According to DLPNO-CCSD(T)/CBS//B3LYP-D4 plus ωB97M-V/SMD solvation, the reaction SiH3-H + HF2⁻ in water with NH4⁺, breaking the Si-H bond (reactants plus 3 explicit H2O, preformed etchant complex conc. 1 M, associative mechanism) (remark: this method missed its lab check) has a Gibbs free energy barrier at 25 °C (largest rise from the reactants or any preceding minimum) of 80.4 kJ/mol and a lg(k/s⁻¹) per bond from Eyring theory at 25 °C and c(preassociated etchant) = 1 mol/L of -1.3.
At the B3LYP-D4/C-PCM level, the SiH(GeH3)(OH)-GeH3 + OH⁻ + N(CH3)4⁺ reaction (aqueous, Si-Ge cleavage, SiGe cluster model) (reactants plus 3 explicit H2O, preformed etchant complex conc. 1 M, associative mechanism) (remark: this method missed its lab check; ωB97M-V's barriers for Ge and SiGe are far above those from measured etch rates) shows a Gibbs free energy increase at 25 °C between the two points that define the ωB97M-V barrier of 67.2 kJ/mol.
At the DFT-HSE06 level, vanadium replacing titanium in tetragonal STO in I4/mcm (total magnetic moment 0 μB for q = +1 and 1 μB for q = 0) (remark: depends on the cell's size; may include a distortion of the host itself; such values missed their lab check) shows a Franck–Condon relaxation energy in charge state +1 after a vertical transition from charge state 0 of 1.14 eV, a Huang–Rhys factor in charge state +1, starting from the geometry of charge state 0 of 23, an effective phonon frequency ħΩ for charge state +1 in the +1/0 configuration coordinate diagram of 43 meV, a Franck–Condon relaxation energy in charge state 0 after a vertical transition from charge state +1 of 1.18 eV, a Huang–Rhys factor in charge state 0, starting from the geometry of charge state +1 of 27 and an effective phonon frequency ħΩ for charge state 0 in the +1/0 configuration coordinate diagram of 37 meV.
At the ωB97M-V//r2SCAN+rVV10 level, the reaction O-Cu(dmap)* + HCOOH → O-Cu(O2CH)* + Hdmap (co-reactant's ligand exchange; following O-H* + Cu(dmap)2 → O-Cu(dmap)* + Hdmap; the grafted Cu is bonded to one O and one OH of the surface; dmap = 1-dimethylamino-2-propoxo) on α-cristobalite SiO2(101) with 4.9 single Si-OH groups per nm² (1.63 nm² slab cell) (remark: not checked against measurements; the reference surface relaxed to a lower form) shows an adsorption energy prior to reaction, negative for binding of -0.83 eV and an E_rxn at the most stable site found (separated products vs. separated reactants) of 0.91 eV.
At the rev-vdW-DF2 level, Ru(acac)2(CO)2 adsorbed on Ru(10-15) (acac: acetylacetonate) (remark: this method missed its lab check on binding energies; some starts fell apart, so it may be short-lived) shows an adsorption free energy in the harmonic approximation at 200 °C and 10 Pa of -1.96 eV, an adsorption free energy in the harmonic approximation at 300 °C and 10 Pa of -1.60 eV and an adsorption free energy in the harmonic approximation at 400 °C and 10 Pa of -1.24 eV.
At the r2SCAN+rVV10 level, aniline adsorbed on hydroxylated MgO(111), with 13.1 bridging OH per nm² (molecular adsorbate, areal density 1.09 nm⁻²) shows a minimum H-bond length, adsorbate N-H···O (H···acceptor distance) of 2.11 Å and a largest change in N-H bond length on adsorption of 0.015 Å.
At the r2SCAN on HSE06 geometries level, fluorine replacing oxygen adjacent to silicon replacing hafnium (FO–SiHf) in monoclinic hafnia in P21/c (charge 0, spin 1/2, on the O site with 3 Hf at a mean 2.08 Å, about C1 symmetry, nucleus: Si with 3 O at 1.68 to 1.72 Å, part of the defect and with the most spin) shows a spin-up minus spin-down electron count in the atom's Voronoi cell of 0.597 electrons.
At the DD-PBE0 on HSE06 geometries level, Be on Al's site in alpha-Al2O3 in R-3c (charge 0, spin 1/2, about C1 symmetry, nucleus: O with 3 Al at 1.87 to 2.00 Å, with the most spin) shows a ¹⁷O Fermi contact term of -58.5 MHz, a ¹⁷O anisotropic HFCC A_aniso (A∥ = A_iso + 2A_aniso) of -126 MHz, a C_Q(¹⁷O) of -13.6 MHz and a spin-up minus spin-down electron count in the atom's Voronoi cell of 0.816 electrons.
At the ωB97M-V//ωB97X-D3(BJ) level, the gas-phase dissociative ionization e⁻ + ScCp2Br → ScCp2 + Br⁺ + 2 e⁻ (remark: not checked against measurements) shows a thermodynamic energy threshold E_thr at 0 K of 15.97 eV.
According to rev-vdW-DF2//r2SCAN+rVV10, the etch step (*N)TiF3 + HCl(g) → *NH + TiClF3(g) (HCl breaking the last Ti-N back bond; once the site has reacted with 2 HF; Ti in place of the reacting Si atom; the site also has a dative bond to *NH; the site also has a dative bond to *NH2) on (0001) face of beta-Si3N4 carrying 6.0 NH2 and 6.0 NH groups per square nanometer (periodic slab with a lateral area of 1.50 nm²) (remark: not checked against measurements; a proton is already shared or passed in the adsorbed state; the reference surface relaxed to a lower form) has a pre-reaction adsorption energy (negative = favorable) of -1.09 eV.
According to DFT-HSE06, strontium replacing indium (SrIn) in AlInP2 in P-4m2 (remark: not checked against measurements) has a q_min (lowest stable charge state) of -1 e.
According to ωB97M-V/SMD//B3LYP-D4, the third transition state in the aqueous cleavage of the Hf-O bond of Hf(OSiH3)2(OH)-OSiH3 (a cluster model of a silicate of Hf) by H3PO4 (3 further explicit waters, etchant at 1 mol/L, a path on which the metal first binds the new group; at this point: Hf-O breaks) has a WBI(Hf–O_leaving) of 0.12, an intrinsic atomic orbital partial charge on the central hafnium atom of 1.74 e and a leaving O atom charge (IAO) of -0.88 e.